Computed values

Task: estimate the DD-r2SCAN result for Ag on Ti's site in tetragonal SrTiO3 (space group I4/mcm) (net spin 1 μB at charge 0 and 2 μB at charge -1) (remark: one charge is never the lowest (negative U); depends on the cell's size; may include a distortion of the host itself; from an extrapolated curve; such barriers missed their lab check, and real ones can be far lower).
Answer: classical barrier for hole capture at charge state -1 (configuration-coordinate diagram) 0.00 eV

Q: What does rev-vdW-DF2 with spin-orbit coupling give for a bilayer of GaSe-type Ga2SSe (S-Ga-Ga-Se from the bottom) on GaS in AbbA CaaC stacking (site order bottom to top, uppercase = anion, coherently strained layers) (remark: not checked against measurements)?
A: The VBM relative to the vacuum level above (at 0.14 of the way from Γ to K) is -5.809 eV, the layer-resolved VBM weight (layer 1, numbered bottom to top) is 50 %, the layer-resolved VBM weight (layer 2, numbered bottom to top) is 50 %, the conduction band edge at Γ with respect to the vacuum level above the slab is -3.988 eV, the contribution of layer 1 from the bottom to the conduction band minimum is 70 % and the contribution of layer 2 from the bottom to the conduction band minimum is 30 %.

Task: estimate the DFT-LDA result for Er-doped polar orthorhombic HfO₂ (Pca2₁) with Er on 6.25% of cation sites and charge-compensating vacancies on 1.56% of O sites (uniform switching through the tetragonal structure, (001) film, ε_biax = -2%, one quasirandom Hf₃₀Er₂O₆₃ cell) (remark: the same calculation in r2SCAN+rVV10 missed its lab check; real films switch at far lower fields).
Answer: forward-switching intrinsic Ec, from the steepest gradient of the energy–polarization path 13.6 MV/cm and Ec (intrinsic, max. path slope, backward) 10.8 MV/cm

Task: estimate the r²SCAN result for Ti substituting for B at an undissociated screw dislocation in BN (boron nitride) (space group No. 216) (b = 1/2⟨110⟩, u = ⟨110⟩, minimum-energy core found, linear defect density of one per 10.2 Å) (remark: not checked against measurements).
Answer: +1/0 charge-state transition energy at the dislocation core, referenced to the bulk valence band edge 2.55 eV, charge transition level ε(+1/0) in the bulk, relative to the VBM 2.91 eV and charge transition level ε(0/-1) in the bulk, relative to the VBM 4.84 eV

Q: What does r²SCAN give for an In atom (bonded to 5 O; 3.57 Å from the defect) at an O vacancy (charge +2; the missing O was bonded to 1 In and 3 Zn; nearest metals Zn at 2.3 Å, In at 2.4 Å, Zn at 2.8 Å, Zn at 2.9 Å and Zn at 3.0 Å) in non-crystalline In-Zn oxide of metal composition In:Zn = 1:2 (remark: not checked against measurements; a learned potential made the glass; without the cell's charged background, about 0.2 eV higher per unit of positive charge; with the core hole its sign may differ)?
A: The initial-state In 1s core-level binding energy shift relative to the In average in the defect-free film is 0.10 eV and the In 1s BE shift (initial state only, same atom, defective minus pristine) is 0.15 eV.

Task: estimate the r2SCAN on r2SCAN+rVV10 geometries result for an O atom (bonded to C and Hf, and to Ru of the surface; one of 2 alike) of intact adsorbed Hf(OtBu)4 on Ru(0001), with a quarter layer of O in hcp hollows (2×2) (coverage 0.57 per nm²) (remark: a bond of the surface opens).
Answer: ground-state Bader charge of O -1.16 e, Bader atomic charge q(O) in the core-hole final state, hole charge counted -0.72 e, screening electrons gained by the adsorbate with the core hole (Bader count, which overstates charge transfer) 0.45 and spread of the O 1s initial-state shifts across like atoms (highest minus lowest) 0.16 eV

Task: estimate the LAK on r2SCAN geometries result for a Ga atom (bonded to 5 O at 1.88 to 2.04 Å) in amorphous Ga-Zn oxide (Ga:Zn = 5:1) (defect-free, quenched sample 5) (remark: such values missed their lab check; a learned potential made the glass).
Answer: ⁷¹Ga quadrupolar coupling constant C_Q 14.0 MHz

Task: estimate the r2SCAN+rVV10 result for the band of the O-H stretch of hydrogen-bonded OH bonded to Hf and Si (the lower in wavenumber of 2 such; one mode per cell) at the reacting site after the step O-H* + HfCl4 → O-HfCl3* + HCl on α-quartz SiO₂(10-10) slab with vicinal silanols at 7.6 per nm² (1.3 nm² surface cell) (remark: not checked against measurements; the product may have lower forms).
Answer: IIR per cell (E ⊥ surface) 2.9 km/mol

Task: estimate the CCSD(T)//ωB97X-D3(BJ) result for the gas-phase protolysis Pt(CH3)2CpCl + HCl → Pt(CH3)CpCl2 + CH4 (remark: the same calculation in ωB97M-V missed its lab check on transition metals' reaction enthalpies).
Answer: H(products) − H(reactants) at 298 K -41.5 kJ mol⁻¹

Task: estimate the r²SCAN result for vacancy-mediated migration of Ga in TaN (tantalum nitride) (space group No. 187) (substituting for N, as a complex with a vacant N site) (remark: this method missed its lab check; may not be converged with the cell's size).
Answer: Ea for diffusion at constant cv 3.39 eV

Q: What does r2SCAN ΔSCF on r2SCAN+rVV10 geometries give for an O atom (in C8H19HfO3; bonded to C and Hf, and to Hf of the surface) of the adsorbed product of the step O-Hf(OtBu)3* + H2O → O-Hf(OH)(OtBu)2* + tBuOH (earlier: Hf(OtBu)4 binds at O-H and loses OtBu as tBuOH) on hydroxylated monoclinic HfO₂(-111) surface (2.3 terminal OH/nm², 2.3 bridging OH/nm²) (at a coverage of 0.76/nm²) (remark: not checked against measurements; the product may have lower forms)?
A: The core-level O 1s binding-energy shift (relative to O bonded to C and Hf in gaseous Hf(OtBu)4) is 0.49 eV, the initial-state part of the O 1s shift (relative to O bonded to C and Hf in gaseous Hf(OtBu)4) is 1.56 eV and the final-state (screening) part of the O 1s shift (relative to O bonded to C and Hf in gaseous Hf(OtBu)4) is -1.07 eV.

Q: What does rev-vdW-DF2 give for the CCHCHCHCC adsorbate on Rh(100)?
A: The shortest C–Rh bond length between adsorbate and surface is 1.99 Å, the longest C-C bond length in the adsorbate is 1.44 Å and the maximum C-H bond length within the adsorbate is 1.10 Å.

Task: estimate the HSE result for the complex formed by a substitutional Fe impurity at the Ga site and a substitutional P impurity at the N site (Fe_Ga–P_N) in GaN (gallium nitride) (charge -1, spin 2, about Cs symmetry, nucleus: Ga with 4 N at 1.91 to 1.96 Å, 3.14 Å from the atom with the most spin, mean of 2 alike).
Answer: CQ(⁶⁹Ga) -12.5 MHz, quadrupole asymmetry parameter 0.39, site spin magnetisation (Voronoi-cell integration) 0.008 electrons, s-orbital spin population in the atom's PAW sphere 0.003 electrons, spin-up minus spin-down p occupation in the atom's PAW sphere 0.003 electrons and Nd↑ − Nd↓ in the atom's PAW sphere 0.003 electrons

Q: What does r2SCAN with semicore states give for an In atom (bonded to 5 O at 2.12 to 2.25 Å) in amorphous In-Ga-Zn oxide (In:Ga:Zn = 10:1:1) (defect-free, quenched sample 5) (remark: such values missed their lab check, which had only other elements; a learned potential made the glass)?
A: The ¹¹⁵In quadrupolar coupling constant C_Q is -143 MHz.

Task: estimate the ωB97M-V/SMD//B3LYP-D4 result for the aqueous oxidation of the Ge-Si bond of Ge(SiH3)(OH)F-SiH3 (a cluster model of SiGe) by HO2⁻ (3 further explicit waters, etchant at 1 mol/L, multistep oxidation) (remark: this method missed its lab check).
Answer: ΔEel(separated reactants → reactant complex) -50.1 kJ mol⁻¹, electronic energy of the first intermediate relative to the separated reactants (with the bond whole) -83.7 kJ/mol, electronic energy of the second intermediate relative to the separated reactants (with the bond broken and nothing in its place) -96.5 kJ/mol, electronic energy of the third transition state relative to the separated reactants (Ge-O forms, O-O breaks and H transfer) -54.4 kJ/mol and Eel(product complex) − Eel(separated reactants) -555.1 kJ mol⁻¹

Task: estimate the r2SCAN+rVV10 result for the band of the rock of CH2 bonded to C and N (mixed with the rock of CH3 bonded to C; the lower in wavenumber of 2 such; 4 modes per cell) at the reacting site after the step Hf(NEtMe)4 → Hf(NEtMe)3* + NEtMe* on clean p(2×2)-reconstructed Ge(100) surface with asymmetric dimers (1.3 nm² surface cell) (remark: not checked against measurements; the product may have lower forms).
Answer: IIR per cell (E ⊥ surface) 0.8 km/mol

Q: What does r2SCAN+rVV10//rev-vdW-DF2 give for the transfer of one iodine atom from ScI₃* to the surface, leaving ScI₂*, on Al/Sc-terminated Al₃Sc(111) at an initial coverage of 16.4 Al* per nm² (supercell area of 1.16 nm²) (remark: the same calculation in rev-vdW-DF2 missed its lab check on clean surfaces' barriers; the barrier may be too high, as the path starts above the reactants' lowest state; the saddle has no imaginary mode on a rigid slab; the surface itself rearranges; the saddle is mainly another motion than the bond's breaking)?
A: The TS energy vs. gas-phase reactant is -2.29 eV and the transition-state destabilisation relative to the clean surface, both energies referenced to the gas (positive = less stable) is 0.67 eV.

Task: estimate the rev-vdW-DF2 result for MoBr₄ adsorbed on Br-precovered (7.4 nm⁻²) Si-terminated Mo₃Si(110) (supercell area of 1.35 nm²).
Answer: sum of net atomic Bader charges over the adsorbate 0.04 e, adsorbate-induced work function change -0.13 eV and highest harmonic vibrational frequency of the adsorbate 312 cm-1

Task: estimate the GGA-PBEsol result for titanium substituted for nickel at the Σ11 (113)[1-10] symmetrical tilt grain boundary in fluorite-structured NiSi₂ (Γ = 1/0.72 atoms/nm²) (remark: not checked against measurements).
Answer: segregation energy from its most stable form, off the lattice sites beside an empty Ni site, in bulk NiSi2 (negative if bound) (most stable site) -0.84 eV

Q: What does r2SCAN+rVV10 give for tetragonal (P42/nmc) ZrO2 with Y on 12.5% of the cation sites and compensating vacancies on 3.12% of the O sites (clamped to the polar phase's (001) plane at 0% biaxial strain, in its own lowest orientation, one quasi-random Zr28Y4O62 cell) (remark: the tetragonal cell is distorted, and is tetragonal only on average)?
A: The mean Y charge state from Bader partitioning, positive for electron loss is 2.26 e, the mean Zr charge state from Bader partitioning, positive for electron loss is 2.69 e and the mean O charge state from Bader partitioning, positive for electron loss is -1.36 e.

Q: What does rev-vdW-DF2 give for the reaction Hf(CH3O)(MeCp)(CH3)* → Hf(CH3O)(CH3)* + (MeCp)* on Si-terminated HfSi(210) (axes b < c < a) (remark: the barrier may be too low, as DFT didn't follow the whole path; a much lower path may exist)?
A: The d(Hf–C) at the transition state for the bond being cleaved is 3.59 Å, the magnitude of the imaginary vibrational wavenumber at the saddle point, slab kept rigid is 17 cm-1, the q_Bader(ads) at the TS is -0.15 e and the zero-point energy correction to the forward activation energy is -0.03 eV.

Q: What does r2SCAN with semicore states give for an O atom (bonded to 2 In, 1 Ga and 1 Zn at 1.86 to 2.44 Å) in amorphous InGaZnO_x (In/Ga/Zn molar ratio 1/1/2) (pristine, quenched model 7) (remark: such values missed their lab check; a learned potential made the glass; the sign means little, as η is near 1)?
A: The C_Q(¹⁷O) is 2.68 MHz.

Q: What does HSE06//r2SCAN+rVV10 give for the initially clean (1-102) facet of α-phase Al₂O₃ with HBr adsorbed to a surface density of 4.1 × 10¹⁴ molecules/cm² (1.22 nm² supercell)?
A: The ΔE_vac vs. the unmodified surface (referenced to the potential deep in the slab) is 1.95 eV.

Task: estimate the r2SCAN+rVV10 result for the reaction SiH2I2(g) → SiH2I* + I* (dissociative adsorption) at neighbouring atoms of two dimers in one row (bare Si and bare Si) on H-terminated Si(001)-(2×1) except at the reaction site (2.36 nm² supercell).
Answer: d(Si–Si) at the TS (bond formed) 3.37 Å, d(I–Si) at the TS (bond formed) 2.73 Å, transition-state interatomic distance of the Si–I bond broken in the reaction 2.56 Å and νi(TS), lower bound 76 cm-1